Computed values

[r2SCAN] NdZnAsO in P4/nmm: average volume per atom = 18.4 A^3/atom
[r2SCAN] RbAgCuTaS4 in Ama2: average volume per atom = 26.5 A^3/atom
[r2SCAN] manganese titanium nitride Mn4TiN5 in I4/mmm: largest site-resolved magnetic moment = 3.37 μB, volume magnetization μ0M = 0.00 T, absolute spin polarisation at the Fermi level = 0.00 %, energy of the lowest non-ferromagnetic order relative to the ferromagnetic state = -94 meV per magnetic atom
[PBEsol] TiVInC in P63mc: average volume per atom = 13.8 A^3/atom
[r2SCAN] B6AsP5 in P31m, (20-21)-oriented surface (remark: may be polar): surface energy per unit area = 2.30 J/m2
[r2SCAN+U] CsTl(SO4)2 in P-3, ISPIN = 1: calculated density = 4.46 g/cm³
[HSE06] calcium lanthanum manganese oxide Ca2La2Mn2O9 in P321: calculated energy band gap = 4.19 eV
[r2SCAN] NaSr2Ti3ON5 in P4/nmm: net magnetization = 0.00 μB per atom
[r2SCAN] Li18Zr9AsN17 in P3m1: average volume per atom = 10.6 A^3/atom
[r2SCAN] Na2Sc24Sb6N21 in P-31m, face: (2 -1 7): area fraction of {2−17} facets in the Wulff shape = 51 %
[r2SCAN] CsTa9W4GaBi4 in P2/m: calculated energy band gap = 0.00 eV
[HSE06] magnesium zinc oxide Mg2Zn3O5 in Pna21: average volume per atom = 11.9 A^3/atom